formula; symmetry; system; method; shortest Ir–P bond length, q = +2 [angstrom]; iridium displacement from the lattice site in the +2 charge state [angstrom]; shortest Ir–P bond length, q = +1 [angstrom]; iridium displacement from the lattice site in the +1 charge state [angstrom]
ordered Ga0.75Al0.25P; P-43m; Ir on the Al site, ordered alloy; r2SCAN; 2.28; 0.02; 2.29; 0.08